DFT results

| Formula | Space group | System | Functional | Remark | Result |
|---|---|---|---|---|---|
| interstitial H near a-SiO₂ on a-InGaZnO₄, model 2 | - | z = 0.4 Å into a-SiO₂ (z = 0 at interface 2), nearest bonded atoms 1 O at q = +1 and 1 Zn at q = -1 | TASK | one site in one model; one charge is only metastable; the H stays a proton, with its electrons on the stack's own atoms; its depth differs with its charge; the same calculation in HSE06 missed its lab check | Et − Ev (+1/0), a-InGaZnO₄ 3.76 eV |
| non-crystalline SiO₂ with 4.1 surface OH per nm² | - | reaction O-H* + Si2H6 → O-SiH3* + SiH4 (first ligand exchange), slab model with a 1.45 nm² lateral cell | ωB97M-V//r²SCAN+rVV10 | not checked against measurements; one patch of a glass that a learned potential made | adsorption energy of the reactant before it reacts (negative values mean binding) -0.56 eV; reaction energy from separated reactants to separated products -1.19 eV; product-complex energy relative to the separated reactants (products adsorbed, not yet desorbed) -1.52 eV; energy needed to release the adsorbed product into the gas phase 0.34 eV |
| wurtzite-type GaN with dysprosium substituted on 33.3% of the cation sites | - | fully relaxed, single Ga₃₂Dy₁₆N₄₈ SQS | r²SCAN+rVV10 | not checked against measurements | static relative permittivity εr normal to c at constant strain 11.43; static dielectric constant along c at fixed strain 14.43 |
| AlMe2Cl adsorbed on fluorinated rutile TiO2(110), with 5.2 terminal F and 5.2 bridging F per nm² | - | coverage 0.87 × 10¹⁴ cm⁻², molecular state | r²SCAN+rVV10 | the gap nearly closes, so it's sensitive to the cell and method; the surface is metastable, as it has a lower form; at best metastable, as a reacted form is lower in r2SCAN+rVV10 | adsorbate net charge from Bader analysis 0.67 e; adsorption-induced change in vacuum level, ΔE_vac -0.71 eV; absolute Hirshfeld spin moment of the adsorbate 0.68 μ_B |
| isolated neutral Ti–La atom pair | - | most stable electronic state found, E = 0 for the dissociated atoms | scalar-relativistic PBE0 | not checked against measurements | interatomic potential at 0.7 Å 619.7 eV; interatomic potential at 0.8 Å 388.3 eV; interatomic potential at 0.9 Å 251.3 eV; interatomic potential at 1 Å 160.2 eV; interatomic potential at 1.1 Å 102.7 eV; interatomic potential at 1.2 Å 67.14 eV |
| wurtzite GaN | P63mc | Ga on N's site, net spin 0 μB at charge +4 and 1 μB at charge +3 | DFT-r2SCAN | one charge is never the lowest (negative U); from an extrapolated curve; such barriers missed their lab check, and real ones can be far lower | classical barrier for electron capture at charge state +4 (configuration-coordinate diagram) 0.77 eV |
| AlN(0001) with a mixed 3:1 NH₂:NH₃ termination, one group on every top Al atom | - | dicarbonyl(methylcyclopentadienyl)(nitrosyl)molybdenum adsorbed, 1.00 nm² of surface per supercell | rev-vdW-DF2//r²SCAN+rVV10 | not checked against measurements; the polar slab has an unscreened field | molecular adsorption energy (negative if bound) -0.59 eV |
| monoclinic (P21/c) HfO2 with Zr on 25% of the cation sites, with the dopants filling adjacent cation planes in turn, normal to the polar phase's c axis | - | stress-free, Hf24Zr8O64 cell | r²SCAN+rVV10 | - | theoretical density 9.097 g/cc; effective polar optical phonon frequency 347 1/cm |
| F-covered Ge(100) at 12.5 F atoms/nm², starting from the clean p(2×2) buckled-dimer surface | - | removal of one surface atom as GeF(g), periodic surface cell, 1.28 nm² in area | r²SCAN+rVV10 | not checked against measurements; a rebuilt layer, which a real surface needn't reach; an upper bound | energy required for removal at the least strongly held site found, any ligands being taken from the surface 4.30 eV |
| non-crystalline Al₂O₃ with 7.2 surface OH groups per square nanometer | - | reaction pyrrole → NC4H4* + H* (by N-H scission), 1.11 nm² of surface per supercell | optB88-vdW//r²SCAN+rVV10 | r2SCAN+rVV10 missed its lab check on barriers; one patch of a glass that a learned potential made; the slab has a lower form | ETS relative to the separated reactants 0.41 eV |
| bond-breaking step that turns adsorbed CH₂OH into adsorbed HCHO plus hydrogen adatom on Hf/N-terminated HfN(100) | - | - | RPBE//rev-vdW-DF2 | the program warned about an electronic state | forward activation barrier from the adsorbed reactant 0.69 eV |
| cleavage of hydrogen from surface-bound SiH₃CH₃, with SiH₂CH₃ and H both staying adsorbed, on Mo₃Si(110) terminated by silicon | - | - | r²SCAN+rVV10//rev-vdW-DF2 | not checked against measurements | reaction energy with each species adsorbed separately -0.05 eV |